Computed values

## Al–Rb pair (neutral atoms, isolated), vs. Ecm, classical scattering on the repulsive part of V(r), lowest state found
scalar-relativistic PBE0 results
remark: not checked against measurements
momentum-transfer cross section at 100 eV: 3.91 Å²
momentum-transfer cross section at 300 eV: 2.11 Å²
momentum-transfer cross section at 1000 eV: 1.02 Å²
momentum-transfer cross section at 3000 eV: 0.465 Å²

## Ar–Cs pair (neutral atoms, isolated), vs. Ecm, classical scattering on the repulsive part of V(r), lowest state found
scalar-relativistic ωB97M-V results
remark: not checked against measurements
momentum-transfer cross section at 100 eV: 5.30 Å²
momentum-transfer cross section at 300 eV: 3.02 Å²
momentum-transfer cross section at 1000 eV: 1.45 Å²
momentum-transfer cross section at 3000 eV: 0.701 Å²